crystal, symmetry, method, volume [Å³ per atom]
Au2 C2 Ir2 Ti3, P-3m1, r2SCAN, 13.4
KNaGa2O4, C2221, HSE06, 14.7
Ca2 Cd1 Sn1 Te4, P4/mmm, r²SCAN+rVV10, 31.0
Zr4C2PCl2, P63/mmc, PBEsol, 17.3